* TiN(100), N→O substituted (5.6 nm⁻²), from the bare surface, recoil ejection of TiO from the surface, kick along the outward normal to the group TiO as a whole with ligands that it shared with its neighbours, which has 3 Ti-N, 1 Ti-O and 4 O-Ti bonds to the surface and whose Ti lies 0.27 Å below the highest atom, 0.71 nm² cell at 0 K: r2SCAN (remark: not checked against measurements) frozen-geometry removal energy E_rem of neutral TiO 11.72 eV
* the gas-phase protolysis ReCl5 + HN(CH3)2 → Re(N(CH3)2)Cl4 + HCl: PW6B95-D3(BJ)//ωB97X-D3(BJ) (remark: the same calculation in ωB97M-V missed its lab check on activation energies; strong spin-orbit coupling is left out) activation enthalpy at 298 K relative to the separated reactants on the triplet surface 13.3 kJ/mol
* an As vacancy near the interface of HfO2 on GaAs(110), 7.1 Å into the GaAs from interface 1, the upper (110) face of GaAs against HfO2, at a site bonded to 4 Ga: HSE06 (remark: one site in one model; the defect moves or rebonds away from this site; this method missed its lab check; includes rebonding) ΔQ (-1/-3) 21.8 amu^½ Å
* Si3N4 on polar-face Al0.25Ga0.75N, N dangling bond (backed by two Si and one Ga) (charge +1; 1.3 Å into the amorphous Si3N4 from the interface at the metal face (0001) of Al0.25Ga0.75N; nearest its centre are N at 0.0 Å, Si at 1.7 Å and Si at 1.8 Å) in a stack: PBEsol on HSE06 geometries (remark: atoms' shifts narrowly missed their lab check; one small model of the interface; includes a wider rearrangement of the stack) initial-state shift in the 1s binding energy of one nitrogen atom caused by the defect centered 3.2 Å away 0.62 eV, initial-state shift in the 2p binding energy of one aluminum atom caused by the defect centered 3.4 Å away 0.10 eV, initial-state shift in the 2p binding energy of one silicon atom caused by the defect centered 3.5 Å away 0.14 eV, initial-state shift in the 1s binding energy of one nitrogen atom caused by the defect centered 3.5 Å away 0.40 eV
* wurtzite aluminum nitride, Sr on the Al site, charge +1, spin 1, about Cs symmetry, nucleus: N with 3 Al at 1.90 to 1.94 Å and 1 Sr at 2.30 Å, with the most spin, mean of 2 alike: r2SCAN on HSE06 geometries ¹⁴N NQCC 4.55 MHz, ∫(ρ↑ − ρ↓) dV over the atom's Voronoi cell 0.709 electrons
* bare β-Si3N4(0001), C atom (bonded to 3 H and C; C-C 1.53 Å) of intact adsorbed GaEt3, coverage 0.67 per nm²: HSE06 ΔSCF on r2SCAN+rVV10 geometries (remark: its lab check passed, but had no case like this; the surface is metastable, as it has a lower form; partly dissociated, with a bond stretched by over 18%; at best metastable, as a reacted form is lower) C 1s BE (vs. E_vac of the adsorbate-free surface, one-point calibration to experiment) 290.70 eV
* amorphous In-Ga-Zn oxide (In:Ga:Zn = 3:1:1), In atom (bonded to 6 O; 3.53 Å from the defect) at an O vacancy holding two H (charge 0; as two H on metals; the missing O was bonded to 4 In; nearest metals In at 2.1 Å, In at 2.2 Å, In at 2.4 Å, In at 2.6 Å and In at 3.8 Å): HSE06 on r2SCAN geometries (remark: such values missed their lab check, which had only other elements; a learned potential made the glass; the structure isn't a minimum in HSE06) ¹¹⁵In NQCC (C_Q) 266 MHz
* standard-density a-SiO2 network prepared by the bond-switch technique, reaction Si-O + HBr → Si-Br + H-O of one molecule with one Si-O bond, at one 1.6 Å bond picked as typical, with the attacked Si bonded to 4 O, and the leaving O to 2 Si at an angle of 155° to the bond: PBE0-D3(BJ) on r2SCAN+rVV10 geometries (remark: the same calculation in r2SCAN+rVV10 missed its lab check on reaction energies; the glass is a bond-switching model; the attacked bond doesn't fully break) ΔE_rxn (vs. free molecule + empty glass, negative = favourable) 1.39 eV
* gaseous Ru(chd)(CO)2, name: dicarbonyl(1,3-cyclohexadiene)ruthenium: binary-encounter-Bethe (BEB) theory on G0W0 levels//ωB97X-D3(BJ) (remark: not checked against measurements) total ionisation cross section σ_ion for 8 eV electrons 0.00795 Å², total ionisation cross section σ_ion for 10 eV electrons 0.942 Å², total ionisation cross section σ_ion for 12 eV electrons 2.35 Å², total ionisation cross section σ_ion for 15 eV electrons 5.13 Å², total ionisation cross section σ_ion for 20 eV electrons 11.0 Å², total ionisation cross section σ_ion for 30 eV electrons 19.6 Å²
* 4H-SiC (space group P63mc), Sc on Si's site next to interstitial C, on the quasi-cubic site of Si, net spin 0 μB at charge +1 and 1 μB at charge 0: HISS (remark: this method missed its lab check) ε(+1/0) − Ev 1.81 eV, Ec − ε(+1/0) 1.87 eV
* Si4O5N2-covered Si(001), regular Si-Si bond with added 2 H (charge 0; 1.0 Å into the Si from the interface; nearest its centre are Si at 0.7 Å, H at 0.8 Å and O at 2.0 Å) in a stack: PBEsol on HSE06 geometries (remark: atoms' shifts narrowly missed their lab check; one small model of the interface; a bond of the stack has broken) initial-state shift in the 2p binding energy of one silicon atom caused by the defect centered 0.7 Å away -0.29 eV, initial-state shift in the 1s binding energy of one oxygen atom caused by the defect centered 2.0 Å away -0.17 eV, average initial-state Si 2p BE shift due to the defect for 2 atoms 2.6 Å from its center -0.01 eV, initial-state shift in the 2p binding energy of one silicon atom caused by the defect centered 3.1 Å away -0.33 eV, initial-state shift in the 1s binding energy of one oxygen atom caused by the defect centered 3.2 Å away -0.07 eV, defect-induced chemical shift of the silicon 2p binding energy (initial state, one atom, lower-valued of 2 environments at 3.3 Å from the defect centre) -0.09 eV
* bond cleavage in adsorbed CH3NH2 yielding CH2NH2* + H* on the Mo/Si termination of tetragonal MoSi2(110): r2SCAN+rVV10//rev-vdW-DF2 (remark: not checked against measurements) reaction energy with each species adsorbed separately 0.61 eV
* alpha-alumina, S on the O site, charge +1, spin 1/2, about C2 symmetry, nucleus: Al with 5 O at 1.77 to 2.09 Å and 1 S at 2.28 Å, 2.28 Å from the atom with the most spin, mean of 2 alike: HSE06 (remark: this charge is never the stable one; the isotropic part lacks core polarization) principal ²⁷Al hyperfine coupling of smallest magnitude -2.94 MHz, intermediate-magnitude principal component of A(²⁷Al) -3.30 MHz, largest-magnitude principal component of A(²⁷Al) 5.22 MHz
* the transition state of the gas-phase ligand exchange SiH2I2 + SiCl4 → SiHClI2 + SiHCl3, singlet path: ωB97X-D3(BJ) modulus of the imaginary frequency ω‡ 135 cm^-1, Si–Si distance (additional bond between the reactants) 2.98 angstrom, Mayer bond order for the extra Si-Si bond linking the two reactants 0.13, Hirshfeld group charge Q of the atoms originating from the first reactant -0.02 e
* monoclinic zirconia (space group P2_1/c), Tc on the Zr site, net spin 2 μB at charge -1 and 1 μB at charge -2: HISS (remark: the spin is unsure; the host also self-traps holes; such values missed their lab check) PL FWHM (0 K, hole capture, initial charge -2) 0.57 eV
* ZrSiO4 (space group I41/amd), Al on Si's site next to Al on Si's site, charge -1, spin 1/2, about Cs symmetry, nucleus: Si with 4 O at 1.62 to 1.63 Å, 3.55 Å from the atom with the most spin, mean of 2 alike: HSE06 (remark: this charge is never the stable one; the isotropic part lacks core polarization) A_iso(²⁹Si) 1.06 MHz, b(²⁹Si) (A∥ = a + 2b) -0.30 MHz
* carbon (C) (space group Fd-3m), Be–vacancy pair, charge -1, spin 1/2, about Cs symmetry, nucleus: C with 4 C at 1.53 to 1.54 Å, 2.43 Å from the atom with the most spin, mean of 2 alike: PBEsol on HSE06 geometries A_iso(¹³C) 22.7 MHz, dipolar ¹³C hyperfine coupling constant T (A∥ = a_iso + 2T) 3.80 MHz, ∫(ρ↑ − ρ↓) dV over the atom's Voronoi cell 0.029 electrons
* zirconium diboride (ZrB2) (space group P6/mmm), Au_i diffusion: r2SCAN (remark: not checked against measurements; may not be converged with the cell's size; a lower path may be missing) transition-state solution energy of Au, highest saddle, vs. elemental bulk Au 13.75 eV
* clean Si-Co-Si trilayer-terminated CoSi2(111), surface Si atom (bonded to 3 Co and 3 Si, and to Cl of the adsorbate; 0.1 Å below the adsorbate-free surface's top heavy atom; one of 3 alike) beside reacted SnCl4 (split into Cl2Sn (on Co and Si) and 2 × Cl (on Co and Si)), coverage 0.91 per nm²: r2SCAN on r2SCAN+rVV10 geometries (remark: other products may be lower) atoms-in-molecules (AIM) charge on Si in the ground state 0.87 e, final-state partial charge on Si from Bader analysis, including the charge of the core hole -0.15 e, spread of the Si 2p3/2 initial-state shifts across like atoms (highest minus lowest) 0.13 eV
* Pca2_1 ZrO2:Mg with 3.12% Mg on the cation sublattice and 1.56% compensating plus 3.12% uncompensated V_O on the O sublattice, stress-free, one quasi-random Zr31MgO61 cell, single domain, axis 1 the long one and 3 along the polarization as counted from fluorite: r2SCAN (remark: not checked against measurements; functionals disagree widely) e33 -1.26 C/m²
* bare C-type (bixbyite) In2O3(111), etch step ClF3(g) → ClF2 (on 1 In and 1 O) + F (on 2 In) (ClF3 breaking its Cl-F bond), 1.78 nm² cell: r2SCAN+rVV10 (remark: charges from the smooth valence density) net Bader charge on the In atom involved in the reaction at the transition state 1.88 e, net Bader charge on the O atom involved in the reaction at the transition state -0.94 e, net Bader charge on the Cl atom involved in the reaction at the transition state 1.04 e, net Bader charge on the F atom involved in the reaction at the transition state -0.59 e
* bilayer of GaSe-type GaInSe2 (Se-Ga-In-Se from the bottom) on GaSe-type GaInSe2 (Se-In-Ga-Se from the bottom) in AbbA CbbC stacking, sites lettered from the bottom, anions in capitals: rev-vdW-DF2 (remark: not checked against measurements) in-plane rigid-layer mode frequency 15.1 cm^-1, interlayer breathing mode frequency in the rigid-layer approximation 22.8 cm^-1
* atomic Ni on Si-terminated NiSi2(111) with 7.8 Si per nm² preadsorbed, 1.15 nm² cell: rev-vdW-DF2 sum of net atomic Bader charges over the adsorbate -0.33 e, work function shift upon adsorption -0.01 eV, highest adsorbate normal-mode frequency (harmonic approximation) 207 cm^-1
* oxygen vacancy with an added hydrogen atom near the interface of monoclinic HfO2(001) deposited on amorphous SiO2, 0.8 Å into the monoclinic HfO2 from interface 2: HISS (remark: one site in one model; includes a wider rearrangement of the stack; not checked against measurements) energy released on binding a free H atom, with the defect in charge state -1 both before and after 3.55 eV, binding energy (positive if bound) relative to a free H atom (Fermi level at the CBM of monoclinic HfO2) 3.55 eV
* uncovered (-111) face of HfO2 in the monoclinic phase, one impact of a neutral 25 eV Xe atom, incident along the normal, on a line that passes 0.80 Å from O 1.2 Å below the top and 1.59 Å from Hf 1.2 Å below the top, slab at 0 K, depths below the host's highest atom, negative above it: r2SCAN molecular dynamics (remark: one trajectory, not a mean) distance of the incident particle from the nearest target atom 60.2 fs into the simulation 2.10 angstrom, distance of the incident particle from the nearest target atom 80.1 fs into the simulation 2.47 angstrom, distance of the incident particle from the nearest target atom 163.8 fs into the simulation 2.66 angstrom, distance of the incident particle from the nearest target atom 220.8 fs into the simulation 2.88 angstrom, distance of the incident particle from the nearest target atom 247.8 fs into the simulation 3.34 angstrom, distance of the incident particle from the nearest target atom 301.6 fs into the simulation 3.87 angstrom
* zinc-blende GaAs (space group F-43m), Ga on As's site next to interstitial H, net spin 1 μB at charge 0 and 0 μB at charge -1: HSE06 (remark: such energies were too low in their lab check) vertical emission energy for radiative electron capture at charge state 0 0.62 eV, vertical photoionization energy for electron emission from charge state -1 1.08 eV, vertical emission energy for recombination of a valence band hole with the defect in charge state -1 0.27 eV, vertical hole photoionization energy of the defect in charge state 0 0.73 eV
* GeO2-covered Ge(001), Ge atom (bonded to 3 O at 1.75 to 1.77 Å and 1 Ge at 2.51 Å; 1.4 Å from the defect's centre; 2.9 Å into the amorphous GeO2 from the interface) at an O vacancy (charge 0; 1.5 Å into the amorphous GeO2 from the interface) in a stack: PBEsol ΔSCF on HSE06 geometries (remark: atoms' shifts narrowly missed their lab check; one small model of the interface) Ge 2p core-level shift relative to the same atom in the defect-free structure -0.63 eV, Ge 2p initial-state shift referenced to the same atom without the defect 0.02 eV, core-hole screening contribution to the Ge 2p shift with respect to the same atom in the absence of the defect -0.65 eV
* Ga-Zn-O in the amorphous phase (Ga:Zn at. ratio 1:2), O atom (of those within 4 Å) whose 1s level changes most at interstitial H (charge -1): r2SCAN ΔSCF (remark: not checked against measurements; a learned potential made the glass; without the cell's charged background, about 0.2 eV higher per unit of positive charge; some sites include a lasting rearrangement of the glass; most sites probably have a lower form) O 1s XPS binding-energy shift from the element's average in the defect-free film (mean over the 5 sites 4-fold coordinated by Zn) -0.68 eV
* MoP (space group P-6m2), Sc on Mo's site, rich limits set by the pure elements or spontaneous vacancies, ignoring other compounds: RPBE on r2SCAN geometries (remark: not checked against measurements) defect formation energy of dissolved Sc, Mo-rich chemical potentials, bulk Sc reference -0.52 eV, defect formation energy of dissolved Sc, P-rich chemical potentials, bulk Sc reference -1.77 eV
* aqueous-phase scission of the silicon–oxygen bond in Si(OH)2F-OSiH3 (a molecular model for SiO2) by the F⁻ ion, no further explicit waters, etchant at 1 mol/L, associative path: DLPNO-CCSD(T)/CBS//B3LYP-D4 plus ωB97M-V/SMD solvation (remark: this method missed its lab check; the change with temperature is unreliable; with so few waters the barrier may be far off) log10 of the Eyring rate constant per bond (s⁻¹) at 80 °C and 1 M etchant 2.8
* h-boron nitride, complex formed by C on the B site and Be on the B site, at the measured lattice, charge -1, spin 1/2, about Cs symmetry, nucleus: C with 3 N at 1.36 to 1.42 Å, part of the defect and with the most spin: PBEsol on HSE06 geometries A_iso(¹³C) 38.6 MHz, dipolar ¹³C hyperfine coupling constant T (A∥ = a_iso + 2T) 50.2 MHz, ∫(ρ↑ − ρ↓) dV over the atom's Voronoi cell 0.401 electrons
* In-Ga-O in the amorphous phase (In:Ga at. ratio 3:1), O atom (neighbours In at 2.08 Å (which has 5 O), In at 2.11 Å (6 O), In at 2.12 Å (6 O)), defect-free, quenched sample 5, 1 eV broadening, energy scale calibrated to ZnO's measured peak: r2SCAN with a full core hole (remark: such values missed their lab check; a learned potential made the glass) E_onset (O K-edge, σ = 0.25 Mb) 531.51 eV, centre of gravity of the oxygen K-edge X-ray absorption spectrum over 528–548 eV 538.36 eV, oxygen K-edge absorption peak energy (1st of 3 peaks) 533.2 eV, energy of the 2nd of 3 peaks in the O K-edge XANES 535.7 eV, energy of the 3rd of 3 peaks in the O K-edge XAS spectrum 538.4 eV